BeZn4S5 (I-4m2, no. 119), T = 600 K | r²SCAN | lattice thermal conductivity within one 100 nm grain (a): 5.0 W/(m K) | lattice thermal conductivity within one 100 nm grain (b): 5.0 W/(m K) | lattice thermal conductivity within one 100 nm grain (c): 2.7 W/(m K)